First-principles data

1. Sr3Sb2O8 (R-3m), +2% biaxial strain parallel to (0001): r²SCAN average electron effective mass 0.41 mₑ
2. Al6AsP5 (Cm), +2% uniaxial strain parallel to [001]: GGA-PBEsol average electron effective mass 0.32 mₑ
3. BaPbSn2O6 (Amm2): GLLB-SC average electron effective mass 0.31 mₑ
4. CsMg2Cd2As3 (P-4m2): rSCAN average electron effective mass 0.13 mₑ
5. C4H10N4Te2 (P-1), under an applied pressure of 4 GPa: r2SCAN+D3(BJ) average electron effective mass 2.08 mₑ
6. C12H12N2Te2 (P-1), under an applied pressure of 4 GPa: rVV10 (remark: doubtful: the cell isn't fully relaxed) average electron effective mass 0.69 mₑ
7. cubic Hf3N4, uniaxially strained by +2.4% along [111], zero transverse strain: HSE06 average electron effective mass 0.39 mₑ
8. wurtzite CdTe (P6_3mc), shear strain of +1.5% between the [0001] and [11-20] directions: HSE06 average electron effective mass 0.10 mₑ [experiment: unstrained CdTe (zincblende, F-43m): electron mass = 0.1 m_e]
9. C24H16 (P2_1), under an applied pressure of 8 GPa: TASK average electron effective mass 1.14 mₑ
10. Cs2InSb (P2_1/m), +1% uniaxial strain parallel to [010]: GGA-PBEsol (remark: doubtful: the gap is so narrow that the bands may be inverted) average electron effective mass 0.56 mₑ
11. CdS (P3m1), on the lattice of HgS: HISS+SOC average electron effective mass 0.19 mₑ [experiment: unstrained CdS (wurtzite, zincblende): electron mass = 0.21 m_e (300 K)]
12. CIAs (Pmmn): r2SCAN+D3(BJ) average electron effective mass 0.70 mₑ
13. C20H16Cl4Cu4As4 (P-1): r2SCAN+rVV10 (remark: doubtful) average electron effective mass 4.22 mₑ
14. Rb2TaNbO6 (Imm2): HSE06 average electron effective mass 0.56 mₑ
15. Pb2Hg2SeTe3 (P-4m2): HSEsol (remark: doubtful) average electron effective mass 0.88 mₑ
16. Kr (Fm-3m), under an applied pressure of 8 GPa: HSE06+D3 average electron effective mass 0.34 mₑ [experiment: Kr (solid, Fm-3m) at ambient pressure: electron mass = 0.5 m_e (from Wannier series of methyl iodide impurity, impurity absorption spectra)]
17. Mg6SSeTe4 (P3m1): GGA-PBEsol average electron effective mass 0.23 mₑ
18. HfTi3O8 (Immm), uniaxially strained by +1.6% along [100], zero transverse strain: GFN1-xTB (tight binding) (remark: doubtful) average electron effective mass 1.38 mₑ
19. CH3F2NOS (P-1), under an applied pressure of 0.5 GPa: r2SCAN+D3(BJ)-ATM average electron effective mass 1.07 mₑ
20. Mg4SnO5 (I4): SOGGA average electron effective mass 0.72 mₑ
21. SiO2 (P6_322), uniaxially strained by -2.4% along [11-20], zero transverse strain: LDA average electron effective mass 0.57 mₑ [experiment: SiO2 (amorphous): electron mass = 0.5 m_e (film, tunnelling effective mass, thermally grown thin oxide, Fowler-Nordheim tunnelling)]
22. ZnBi2O6 (Pnnm): r²SCAN average electron effective mass 0.87 mₑ
23. Pb4ZnS5 (I4), at the lattice parameters of Pb4CdS5: HSE06 average electron effective mass 0.28 mₑ
24. KLaSn2O6 (I-42m), +2% biaxial strain parallel to (001): GGA-PBEsol average electron effective mass 0.32 mₑ
25. Ag2UF8 (I4/mmm): GGA-PBEsol average electron effective mass 3.55 mₑ
26. SnCd3S4 (Pm): GGA-PBEsol (remark: doubtful) average electron effective mass 0.37 mₑ
27. CSe2 (Pa-3), under an applied pressure of 6 GPa: vdW-DF2 average electron effective mass 1.70 mₑ
28. C14H14N4O6 (P-1), -2.4% uniaxial strain parallel to [010]: rVV10 (remark: doubtful) average electron effective mass 4.03 mₑ
29. RaSb2O6 (P-31m): r²SCAN average electron effective mass 0.39 mₑ
30. Cu2ZnGeS4 (Aem2): PBEsol+D3 average electron effective mass 0.11 mₑ
31. Ca2ZrSnS6 (P2_1/c), -0.8% biaxial strain parallel to (001): r²SCAN average electron effective mass 0.54 mₑ
32. SnGe5SeTe5 (Cm): GGA-PBEsol (remark: doubtful) average electron effective mass 0.18 mₑ